First-principles data

Ta4Fe4Bi3Sb (P-43m); r2SCAN; orientationally averaged effective hole mass (harmonic average): 0.927 m_0; energy relative to the composition-weighted average of TaFeSb and TaFeBi in their F4̄3m forms: 3.919 meV atom⁻¹
orthorhombic Mg₅ZnCdSe₇ (Imm2); MS2 (remark: doubtful); orientationally averaged effective hole mass (harmonic average): 0.977 m_0
orthorhombic ordered In₀.₅Ga₀.₅N (Pmc2₁); LDA; orientationally averaged effective hole mass (harmonic average): 0.228 m_0
monoclinic MgZnSiO₄ (C2/m); r2SCAN (remark: doubtful); orientationally averaged effective hole mass (harmonic average): 3.322 m_0